Q: What does HSE06 give for germanium on the silicon site (GeSi) in RhTi2Si2 (P4/mbm) (1 out of 12)?
A: The density of electronic states g(E) within roughly 0.4 eV on either side of the Fermi level is 0.311 states/eV per atom.

Task: estimate the PET-OMat-S+D3(BJ) (machine-learned potential) result for a neutral H interstitial in ScGa3Al3N7 (Cm) (42-atom cell, from the pure elements).
Answer: ΔEf 0.6 eV

Q: What does r2SCAN give for Al10As8BiP (P-4)?
A: The mean atomic volume is 23 Å^3/atom.

Task: estimate the r2SCAN result for germanium on the antimony site (GeSb) in Y2Sb (I4/mmm) (1 out of 10).
Answer: cell parameter a 4.440 Å, c-axis lattice parameter 16.93 Å, ⟨dNN⟩ (dopant site, 9-fold coordination) 3.115 Å and volumetric strain based on volume per atom -0.815 %

Task: estimate the HSE06 result for a neutral Si vacancy (next to 4 Ni and 6 Si) in TiNiSi4 (C2/m) (36-atom cell).
Answer: density of electronic states g(E) within roughly 0.4 eV on either side of the Fermi level 0.258 states/eV per atom

Q: What does PBEsol give for a neutral Hf-on-Pd antisite in ScHfIrPd (F-43m) (32-atom cell, from the pure elements)?
A: The ΔEf is 2.5 eV.

Q: What does bond-order (force field) give for the (10-10) surface of Cd5ZnTe6 (P31m) (6.8 Å film)?
A: The surface energy is 0.6 J m-2.

Q: What does HSE06 give for yttrium on the strontium site (YSr) in FeSr3N3 (P6_3/m) (1 out of 12)?
A: The density of electronic states g(E) within roughly 0.4 eV on either side of the Fermi level is 0.092 states/eV per atom, the degree of spin polarisation around EF is -53.29 %, the net spin magnetic moment per cell is 0.995 μB and the largest single-site spin moment (m_max) is 3.093 μB.